Computed values

compound & method & B-Si bond length to the leaving ligand in the reactant [angstrom] & total Wiberg-Mayer bond index to the leaving ligand & inverse compliance constant of the breaking bond [N/m] & q$_{Bader}$(leaving ligand) in the reactant [e] & vertical electronic dissociation energy (unrelaxed fragments) [kJ/mol] \\
\hline
gas-phase reaction BH2(SiMe3) → BH2 + SiMe3 & PBE0-D3(BJ) & 2.014 & 0.96 & 203 & 0.61 & 370 \\
gas-phase reaction BH2(SiH3) → BH2 + SiH3 & PBE0-D3(BJ) & 2.008 & 1.03 & 208 & 0.56 & 371 \\